DFT results

Calculations on a V_N–H complex near the Si₃N₄/polar Al₀.₂₅Ga₀.₇₅N interface (a-Si₃N₄, 1.2 Å from interface 1 on metal-polar Al₀.₂₅Ga₀.₇₅N(0001)) with r2SCAN (remark: one site in one model; the passivant doesn't stay bonded at the defect; its depth differs with its charge; the same calculation in HSE06 missed its lab check) yield a Fermi level position above the Al₀.₂₅Ga₀.₇₅N VBM where the stable charge state changes between +2 and 0 of 1.68 eV.

With TASK, we obtain for an Al vacancy in the near-interface region of SiO₂ on polar-face Al₀.₂₅Ga₀.₇₅N (3.1 Å into the Al₀.₂₅Ga₀.₇₅N from interface 1, the metal face, (0001), of Al₀.₂₅Ga₀.₇₅N against SiO₂, site bonded to 4 N) (remark: one site in one model; a metastable level in HSE06; a broken-symmetry spin state; the same calculation in HSE06 missed its lab check) a Fermi level position above the Al₀.₂₅Ga₀.₇₅N VBM where the stable charge state changes between +1 and 0 of 0.19 eV.

With TASK, we obtain for N substituting for O near the interface of Al₂O₃ on Al₀.₂₅Ga₀.₇₅N(0001) (4.7 Å into amorphous Al₂O₃ from interface 1 (Ga face, (0001), of Al₀.₂₅Ga₀.₇₅N), site bonded to 3 Al) (remark: one site in one model; one charge is only metastable; the glass itself may hold the carrier; includes a wider rearrangement of the stack; the same calculation in HSE06 missed its lab check) a Fermi level position above the Al₀.₂₅Ga₀.₇₅N VBM where the stable charge state changes between +3 and +2 of -0.91 eV and a Fermi level position above the Al₀.₂₅Ga₀.₇₅N VBM where the stable charge state changes between +1 and 0 of -0.26 eV.